{"formula": "WTaS2Se2", "case": "ultrathin sheet", "xc": "DFT-PBEsol", "remark": "doubtful", "work function [eV]": 5.39}
{"formula": "GeZnO2", "sg": "P4mm", "xc": "PBE0", "calculated band gap [eV]": 3.23}
{"formula": "ordered HgS0.6Se0.4", "sg": "R3m", "case": "-1% biaxial strain parallel to (0001)", "xc": "Stillinger-Weber (force field)", "volume [Å³ per atom]": 26.0}
{"formula": "SnInAu2Co", "sg": "P3m1", "xc": "SevenNet-l3i5 (machine-learned potential)", "volume [Å³ per atom]": 20.7}
{"formula": "Ga2BAs3", "sg": "P3m1", "xc": "SevenNet-0 (machine-learned potential)", "energy of formation [eV per atom]": -0.08}
{"formula": "Mg3SSe2", "sg": "P3m1", "xc": "SevenNet-0 (machine-learned potential)", "lowest optical phonon at the zone centre (negative if imaginary) [cm⁻¹]": 50.70}
{"formula": "CsCl-type CdTm", "xc": "DFT-PBEsol", "lattice constant a [Å]": 3.699, "density [g/cm³]": 9.229, "mean distance to the nearest neighbour [Å]": 3.204, "measured": "a = 3.66 Å"}
{"formula": "SnSSe", "sg": "P3m1", "case": "P3m1 atomic arrangement with 40% mixed pairs", "xc": "rev-vdW-DF2", "energy of formation [eV per atom]": -0.41}
{"formula": "B3N2As", "sg": "Imm2", "xc": "GFN1-xTB (tight binding)", "volume [Å³ per atom]": 8.2}
{"formula": "NbBiBa2O6", "sg": "P4/mmm", "case": "under 2.5 GPa", "xc": "DFT (r2SCAN)", "volume [Å³ per atom]": 15.5}
{"formula": "monoclinic InSe", "sg": "C2/m", "case": "+1.5% biaxial strain in the (010) plane", "xc": "PBE+D3(BJ)", "longest distance from In to its first shell of neighbours [Å]": 2.835, "strain normal to the (010) plane [%]": -0.927}
{"formula": "RuMoN2", "sg": "Cmc21", "xc": "DFT-PBE", "lattice constant a [Å]": 5.687, "lattice constant b [Å]": 9.756, "lattice constant c [Å]": 5.808, "density [g/cm³]": 9.277, "mean distance to the nearest neighbour [Å]": 2.060}